Crystal & System & Theory & Remark & Result \\
\hline
amorphous In-Zn mixed oxide with a molar In-to-Zn ratio of 1:5 & O atom (bonded to 1 In and 2 Zn; to 1 In and 3 Zn without the defect; 2.73 Å from the defect) at an O vacancy holding two H (charge 0; as two H on metals; the missing O was bonded to 4 Zn; nearest metals Zn at 1.7 Å, Zn at 2.0 Å, Zn at 2.1 Å, Zn at 2.6 Å and In at 3.1 Å) & HSE06 on r2SCAN geometries & such values missed their lab check; a learned potential made the glass & ¹⁷O quadrupolar coupling constant C_Q 4.98 MHz \\
intergranular Si in bcc W (Σ19 (116)[1$\bar{1}$0] symmetric tilt boundary) & on W sites, solute coverage 1.62 atoms/nm² & PBEsol with spin–orbit coupling + Landauer transport & the same calculation in r2SCAN missed its lab check on pure metals' clean boundaries; the functionals differ widely on the added resistance; may not be converged & solute contribution to the specific grain boundary resistance 0.030 fΩ m²; RA product 1.45 fΩ m²; mean reflection coefficient for electrons 54.1 %; specific Landauer conductance (per unit area) 0.3734 ×10¹⁵ S/m² \\
SiO2 on the polar faces of 4H-SiC & Si vacancy (charge +1; spin moment 1 μB; 5.8 Å into the 4H-SiC from the interface at the Si face (0001) of 4H-SiC; nearest its centre are C at 0.5 Å, C at 1.6 Å and C at 1.7 Å) in a stack & PBEsol on HSE06 geometries & atoms' shifts narrowly missed their lab check; one small model of the interface; atoms move off their sites & defect-induced initial-state C 1s CLS of a single atom at 0.5 Å from the centre of the defect 2.37 eV; defect-induced initial-state C 1s CLS of a single atom at 1.6 Å from the centre of the defect 1.22 eV; mean initial-state C 1s core-electron binding energy shift (ΔCEBE) induced by the defect on 2 atoms lying 1.7 Å from its centre 1.08 eV; defect-induced initial-state Si 2p CLS of a single atom at 2.8 Å from the centre of the defect 0.62 eV; defect-induced initial-state Si 2p CLS of a single atom at 2.9 Å from the centre of the defect 0.35 eV; defect-induced Si 2p XPS binding energy shift in the initial-state approximation for the one atom of the lower-valued of 2 types located 3.0 Å from the center of the defect 0.35 eV \\
dissociation of adsorbed (CH$_3$)$_3$CNH$_2$ into adsorbed CH$_3$C(CH$_2$)(CH$_3$)NH$_2$ and H on Pt(111) & - & optB88-vdW//rev-vdW-DF2 & not checked against measurements & energy change of the surface reaction, each species adsorbed on its own 0.04 eV \\